{"compound": "MgO (11-20)", "space_group": "P6_3mc", "system": "d_slab = 6.5 Å", "measured": "MgO (phase not stated): surface energy 1.2 J/m² (single crystal, effective cleavage initiation energy, approximate mean, precracked and tested at 77 K, double-cantilever beam cleavage)", "method": "vdW-DF", "remark": "doubtful: it includes the strain energy of another functional's geometry", "E_surf [J m⁻²]": 1.54}
{"compound": "AlP (001)", "space_group": "P4_2/mnm", "system": "d_slab = 11.7 Å", "method": "rSCAN", "remark": "doubtful: it includes the strain energy of another functional's geometry", "E_surf [J m⁻²]": 0.95}
{"compound": "TaNbN2 (10-10)", "space_group": "P-62m", "system": "d_slab = 5.9 Å", "method": "HSE12", "remark": "doubtful: it includes the strain energy of another functional's geometry", "E_surf [J m⁻²]": 3.51}
{"compound": "Ge2HfTiO6 (11-20)", "space_group": "R3m", "system": "d_slab = 5.6 Å", "method": "HSE06", "E_surf [J m⁻²]": 0.33}
{"compound": "SrPd4Bi2", "space_group": "P42/mnm", "system": "(001) surface, 10.9 Å film", "method": "PET-OMat-S (machine-learned potential)", "E_surf [J m⁻²]": 0.81}
{"compound": "PtPd8Sn2", "space_group": "Immm", "system": "(001) surface, 11.8 Å film", "method": "r2SCAN+SOC", "remark": "doubtful: it includes the strain energy of another functional's geometry", "E_surf [J m⁻²]": 1.43}
{"compound": "ilmenite-type CaSnO3 (10-11)", "system": "d_slab = 9.1 Å", "method": "rigid-ion Morse (force field)", "E_surf [J m⁻²]": 1.64}
{"compound": "PtPS (001)", "space_group": "P2_13", "system": "d_slab = 5.8 Å", "method": "TM", "remark": "doubtful: it includes the strain energy of another functional's geometry", "E_surf [J m⁻²]": 0.37}
{"compound": "Ca3PdIn3Sn2 (10-10)", "space_group": "P-62m", "system": "d_slab = 13.1 Å", "method": "HSE03", "remark": "doubtful: it includes the strain energy of another functional's geometry", "E_surf [J m⁻²]": 0.75}
{"compound": "Nb3Ga2C", "space_group": "P4132", "system": "(001) surface, 8.8 Å film", "method": "SOGGA", "remark": "doubtful: it includes the strain energy of another functional's geometry", "E_surf [J m⁻²]": 2.88}
{"compound": "Sc2Sb (101)", "space_group": "P4/nmm", "system": "d_slab = 11.0 Å", "method": "PET-OMat-S (machine-learned potential)", "E_surf [J m⁻²]": 1.25}
{"compound": "Pt5Ni (10-10)", "space_group": "P-62m", "system": "d_slab = 16.3 Å", "method": "PBEsol", "E_surf [J m⁻²]": 2.19}
{"compound": "YAg2GaAl (100)", "space_group": "P4/nmm", "system": "d_slab = 6.2 Å", "method": "PBEsol", "E_surf [J m⁻²]": 1.34}
{"compound": "NbIr2Cu (100)", "space_group": "I4/mmm", "system": "d_slab = 7.9 Å", "method": "PET-OMAD-S (machine-learned potential)", "E_surf [J m⁻²]": 2.81}
{"compound": "Ti2Rh (001)", "space_group": "I4/mmm", "system": "d_slab = 19.4 Å", "method": "r2SCAN", "E_surf [J m⁻²]": 2.84}
{"compound": "Sc2V3O8", "space_group": "C2/m", "system": "(100) surface, 9.9 Å film", "method": "r2SCAN+rVV10", "remark": "doubtful: it includes the strain energy of another functional's geometry", "E_surf [J m⁻²]": 1.87}
{"compound": "LaRhSn", "space_group": "P-62m", "system": "(10-10) surface, 19.3 Å film", "method": "r2SCAN+SOC", "remark": "doubtful: it includes the strain energy of another functional's geometry", "E_surf [J m⁻²]": 1.10}
{"compound": "MgSc2Au4In (11-20)", "space_group": "R-3m", "system": "d_slab = 11.7 Å", "method": "SOGGA", "remark": "doubtful: it includes the strain energy of another functional's geometry", "E_surf [J m⁻²]": 1.24}
{"compound": "Ga3Al2N2Sb3 (010)", "space_group": "Cm", "system": "d_slab = 5.7 Å", "method": "PBEsol", "E_surf [J m⁻²]": 0.35}
{"compound": "Ta6Zn7 (10-11)", "space_group": "R-3m", "system": "d_slab = 4.3 Å", "method": "HISS", "remark": "doubtful: it includes the strain energy of another functional's geometry", "E_surf [J m⁻²]": 2.58}
{"compound": "La2Rh3Zn (10-10)", "space_group": "P6_3/mmc", "system": "d_slab = 14.5 Å", "method": "r2SCAN", "E_surf [J m⁻²]": 1.32}
{"compound": "Rh8Pt", "space_group": "I4/mmm", "system": "(110) surface, 11.4 Å film", "method": "TM", "remark": "doubtful: it includes the strain energy of another functional's geometry", "E_surf [J m⁻²]": 3.05}
{"compound": "Y8C4Bi", "space_group": "C2/m", "system": "(110) surface, 3.5 Å film", "method": "HSE06", "remark": "doubtful: it includes the strain energy of another functional's geometry", "E_surf [J m⁻²]": 0.99}
{"compound": "MgHfZn2", "space_group": "Fm-3m", "system": "(110) surface, 6.9 Å film", "method": "r2SCAN+SOC", "E_surf [J m⁻²]": 1.39}